ωB97M-V/SMD//B3LYP-D4 with 12 explicit outer waters run on ligand substitution reaction [Ga(H2O)6]³⁺ + C7H6N2 → [Ga(C7H6N2)(H2O)5]³⁺ + H2O in water, ligand, in any protonation state: benzimidazole (remark: this method missed its lab check; the method's mean absolute error on like measurements is 1.8 log units) finished: log stability constant (log₁₀ K) at 25 °C = 2.8, standard Gibbs free energy of reaction at 25 °C = -16.2 kJ mol⁻¹
ωB97M-V/C-PCM//B3LYP-D4 with no outer waters run on reaction of [Au(H2O)2]⁺ with NH2OH in water to give [Au(NH2OH)(H2O)]⁺ and H2O, ligand, in any protonation state: hydroxylamine (remark: the same calculation in ωB97M-V/SMD missed its lab check) finished: log stability constant (log₁₀ K) at 25 °C = 10.7
r2SCAN-D4/SMD//B3LYP-D4 with no outer waters run on the aqueous equilibrium [MnCl(H2O)5]²⁺ + Cl⁻ ⇌ [MnCl2(H2O)4]⁺ + H2O (remark: the same calculation in ωB97M-V/SMD missed its lab check; the method's mean absolute error on like measurements is 8.8 log units) finished: log stability constant (log₁₀ K) at 25 °C = 13.9
ωB97M-V/SMD//B3LYP-D4 with 12 explicit outer waters run on aqueous-phase displacement of H2O from the [Fe(H2O)6]²⁺ ion by Cl⁻ to form [FeCl(H2O)5]⁺ (remark: this method missed its lab check; the method's mean absolute error on like measurements is 1.8 log units) finished: log stability constant (log₁₀ K) at 25 °C = -0.9, standard Gibbs free energy of reaction at 25 °C = 5.4 kJ mol⁻¹
PBE0-D3(BJ)/SMD//B3LYP-D4 with 12 explicit outer waters run on aqueous equilibrium [Cu(H2O)6]²⁺ + C10H12N2O8⁴⁻ ⇌ [Cu(C10H12N2O8)]²⁻ + 6 H2O, ligand, in any protonation state: ethylenediaminetetraacetate (remark: the same calculation in ωB97M-V/SMD missed its lab check; the method's mean absolute error on like measurements is 2.2 log units) finished: log stability constant (log₁₀ K) at 25 °C = 34.7
PBE0-D3(BJ)/SMD//B3LYP-D4 with 12 explicit outer waters run on aqueous complexation reaction [In(H2O)6]³⁺ + C6H8N3O2⁻ = [In(C6H8N3O2)(H2O)3]²⁺ + 3 H2O, ligand, in any protonation state: L-histidinate (remark: the same calculation in ωB97M-V/SMD missed its lab check; the method's mean absolute error on like measurements is 2.2 log units; a structure keeps a stray imaginary mode) finished: log stability constant (log₁₀ K) at 25 °C = 15.0
r2SCAN-D4/SMD//B3LYP-D4 with no outer waters run on [Mg(H2O)6]²⁺ + C3H2O4²⁻ = [Mg(C3H2O4)(H2O)4] + 2 H2O (aqueous), ligand, in any protonation state: malonate (remark: the same calculation in ωB97M-V/SMD missed its lab check; the method's mean absolute error on like measurements is 8.8 log units) finished: log stability constant (log₁₀ K) at 25 °C = 11.4
PBE0-D3(BJ)/SMD//B3LYP-D4 with 12 explicit outer waters run on ligand exchange reaction [Ga(H2O)6]³⁺ + CH3S⁻ → [Ga(CH3S)(H2O)5]²⁺ + H2O in water, ligand, in any protonation state: methanethiolate (remark: the same calculation in ωB97M-V/SMD missed its lab check; the method's mean absolute error on like measurements is 2.2 log units; a structure keeps a stray imaginary mode) finished: log stability constant (log₁₀ K) at 25 °C = 6.9
ωB97M-V/C-PCM//B3LYP-D4 with no outer waters run on aqueous equilibrium [CeF6]²⁻ + F⁻ ⇌ [CeF7]³⁻ (remark: the same calculation in ωB97M-V/SMD missed its lab check) finished: log stability constant (log₁₀ K) at 25 °C = 0.4
ωB97M-V/SMD//B3LYP-D4 with no outer waters run on aqueous equilibrium [Ce(H2O)9]⁴⁺ + C2H6O7P2²⁻ ⇌ [Ce(C2H6O7P2)(H2O)7]²⁺ + 2 H2O, ligand, in any protonation state: 1-hydroxyethane-1,1-diphosphonate (remark: this method missed its lab check; the method's mean absolute error on like measurements is 8.1 log units) finished: log stability constant (log₁₀ K) at 25 °C = 28.3, standard Gibbs free energy of reaction at 25 °C = -161.4 kJ mol⁻¹
ωB97M-V/SMD//B3LYP-D4 with 12 explicit outer waters plus a DLPNO-CCSD(T) correction found without them run on aqueous-phase displacement of H2O from the [IrCl(H2O)5]²⁺ ion by Cl⁻ to form [IrCl2(H2O)4]⁺ (remark: the same calculation in ωB97M-V/SMD missed its lab check; the method's mean absolute error on like measurements is 2.3 log units) finished: log stability constant (log₁₀ K) at 25 °C = 2.1
ωB97M-V/SMD//B3LYP-D4 with no outer waters run on ligand substitution reaction [Fe(C3H4N2)(H2O)5]³⁺ + C3H4N2 → [Fe(C3H4N2)2(H2O)4]³⁺ + H2O in water, ligand, in any protonation state: imidazole (remark: this method missed its lab check; the method's mean absolute error on like measurements is 8.1 log units) finished: log stability constant (log₁₀ K) at 25 °C = 6.0, standard Gibbs free energy of reaction at 25 °C = -34.1 kJ mol⁻¹